DFT results

CeAuSb2 [P4/nmm] was studied in r²SCAN+rVV10, where its Fermi-level DOS projected onto Ce 5d orbitals (per eV per Ce atom) equals 0.23, its Fermi-level DOS projected onto Ce 4f orbitals (per eV per Ce atom) equals 1.01, its Fermi-level DOS projected onto Au 5d orbitals (per eV per Au atom) equals 0.055, its Fermi-level DOS projected onto Sb 5s orbitals (per eV per Sb atom) equals 0.022 and its Fermi-level DOS projected onto Sb 5p orbitals (per eV per Sb atom) equals 0.24.
nickel was studied in DFT (r2SCAN), where its Fermi-level DOS projected onto Ni 3d orbitals (per eV per Ni atom) equals 1.10.
Ir2In2Ga [Ibam] was studied in DFT (r2SCAN), where its Fermi-level DOS projected onto Ir 5d orbitals (per eV per Ir atom) equals 0.54, its Fermi-level DOS projected onto In 5s orbitals (per eV per In atom) equals 0.034, its Fermi-level DOS projected onto In 5p orbitals (per eV per In atom) equals 0.19, its Fermi-level DOS projected onto Ga 4s orbitals (per eV per Ga atom) equals 0.030 and its Fermi-level DOS projected onto Ga 4p orbitals (per eV per Ga atom) equals 0.16.
Within DFT (r2SCAN), NbV4W [F-43m] is found to have a Fermi-level DOS projected onto Nb 4d orbitals (per eV per Nb atom) of 0.059, a Fermi-level DOS projected onto V 3d orbitals (per eV per V atom) of 0.29 and a Fermi-level DOS projected onto W 5d orbitals (per eV per W atom) of 0.047.
CoPd2Al3 [P4/mmm] was studied in DFT (r2SCAN), where its Fermi-level DOS projected onto Co 3d orbitals (per eV per Co atom) equals 0.46, its Fermi-level DOS projected onto Pd 4d orbitals (per eV per Pd atom) equals 0.22 and its Fermi-level DOS projected onto Al 3p orbitals (per eV per Al atom) equals 0.24.
Sc5Co2Zn [I4/mcm] was studied in DFT (r2SCAN), where its Fermi-level DOS projected onto Sc 3d orbitals (per eV per Sc atom) equals 0.67, its Fermi-level DOS projected onto Co 3d orbitals (per eV per Co atom) equals 0.41 and its Fermi-level DOS projected onto Zn 3d orbitals (per eV per Zn atom) equals 0.008.
Within DFT (r2SCAN), Pd3AuSn6 [R-3m] is found to have a Fermi-level DOS projected onto Pd 4d orbitals (per eV per Pd atom) of 0.18, a Fermi-level DOS projected onto Au 5d orbitals (per eV per Au atom) of 0.10, a Fermi-level DOS projected onto Sn 5s orbitals (per eV per Sn atom) of 0.087 and a Fermi-level DOS projected onto Sn 5p orbitals (per eV per Sn atom) of 0.33.
Within DFT (r2SCAN), ScHfN2 [R-3m] is found to have a Fermi-level DOS projected onto Sc 3d orbitals (per eV per Sc atom) of 0.33, a Fermi-level DOS projected onto Hf 5d orbitals (per eV per Hf atom) of 0.38 and a Fermi-level DOS projected onto N 2p orbitals (per eV per N atom) of 0.076.
Within DFT (r2SCAN), Pd8PtBi2 [Immm] is found to have a Fermi-level DOS projected onto Pd 4d orbitals (per eV per Pd atom) of 0.52, a Fermi-level DOS projected onto Pt 5d orbitals (per eV per Pt atom) of 1.21, a Fermi-level DOS projected onto Bi 6s orbitals (per eV per Bi atom) of 0.16 and a Fermi-level DOS projected onto Bi 6p orbitals (per eV per Bi atom) of 0.40.
ErRh2Ge2 [I4/mmm] was studied in DFT (r2SCAN), where its Fermi-level DOS projected onto Er 5d orbitals (per eV per Er atom) equals 0.68, its Fermi-level DOS projected onto Rh 4d orbitals (per eV per Rh atom) equals 0.49, its Fermi-level DOS projected onto Ge 4s orbitals (per eV per Ge atom) equals 0.023 and its Fermi-level DOS projected onto Ge 4p orbitals (per eV per Ge atom) equals 0.25.
Within r²SCAN+rVV10, Sb4As2Se3 [C2/m] is found to have a Fermi-level DOS projected onto Sb 5s orbitals (per eV per Sb atom) of 0.004, a Fermi-level DOS projected onto Sb 5p orbitals (per eV per Sb atom) of 0.052, a Fermi-level DOS projected onto As 4s orbitals (per eV per As atom) of 0.006, a Fermi-level DOS projected onto As 4p orbitals (per eV per As atom) of 0.018 and a Fermi-level DOS projected onto Se 4p orbitals (per eV per Se atom) of 0.014.
Within DFT (r2SCAN), Ba3Cu4Ga2 [C2/m] is found to have a Fermi-level DOS projected onto Ba 5d orbitals (per eV per Ba atom) of 0.74, a Fermi-level DOS projected onto Cu 3d orbitals (per eV per Cu atom) of 0.14, a Fermi-level DOS projected onto Ga 4s orbitals (per eV per Ga atom) of 0.057 and a Fermi-level DOS projected onto Ga 4p orbitals (per eV per Ga atom) of 0.87.
Within r²SCAN+rVV10, CsAg3Br6 [P1] is found to have a Fermi-level DOS projected onto Ag 4d orbitals (per eV per Ag atom) of 0.10 and a Fermi-level DOS projected onto Br 4p orbitals (per eV per Br atom) of 0.12.
Within DFT (r2SCAN), Fe4Co8Ga3Si [R-3m] is found to have a Fermi-level DOS projected onto Fe 3d orbitals (per eV per Fe atom) of 0.10, a Fermi-level DOS projected onto Co 3d orbitals (per eV per Co atom) of 0.24, a Fermi-level DOS projected onto Ga 4s orbitals (per eV per Ga atom) of 0.031, a Fermi-level DOS projected onto Ga 4p orbitals (per eV per Ga atom) of 0.19 and a Fermi-level DOS projected onto Si 3p orbitals (per eV per Si atom) of 0.20.
CaAgSn2 [P4/mmm] was studied in DFT (r2SCAN), where its Fermi-level DOS projected onto Ca 3d orbitals (per eV per Ca atom) equals 0.34, its Fermi-level DOS projected onto Ag 4d orbitals (per eV per Ag atom) equals 0.068, its Fermi-level DOS projected onto Sn 5s orbitals (per eV per Sn atom) equals 0.068 and its Fermi-level DOS projected onto Sn 5p orbitals (per eV per Sn atom) equals 0.44.
Within DFT (r2SCAN), Rh4Pd5Ge4 [I4/m] is found to have a Fermi-level DOS projected onto Rh 4d orbitals (per eV per Rh atom) of 1.03, a Fermi-level DOS projected onto Pd 4d orbitals (per eV per Pd atom) of 0.32, a Fermi-level DOS projected onto Ge 4s orbitals (per eV per Ge atom) of 0.064 and a Fermi-level DOS projected onto Ge 4p orbitals (per eV per Ge atom) of 0.31.